First-principles data

zinc blende GaP (space group F-43m), beryllium replacing gallium (BeGa), lowest-energy configuration for each charge state
functional: DD-r²SCAN
remark: not checked against measurements
one third of the trace of the isotropic elastic dipole tensor, Tr(P)/3, in the -1 charge state with the Fermi energy at the valence-band edge (positive if the defect expands the lattice): -6.2 eV